Co–Nb pair (neutral atoms, isolated), lowest-lying state found, unrestricted orbitals
functional: scalar-relativistic MP2
remark: unlike r2SCAN's
net number of unpaired spins (1.1 Å apart): 2

CH3NCCH2 adsorbed on Ru(10-11)
functional: optB88-vdW//rev-vdW-DF2
remark: the same calculation in rev-vdW-DF2 missed its lab check on binding energies
harmonic free energy of adsorption at 10 Pa (200 °C): -1.93 eV
harmonic free energy of adsorption at 10 Pa (300 °C): -1.63 eV
harmonic free energy of adsorption at 10 Pa (400 °C): -1.34 eV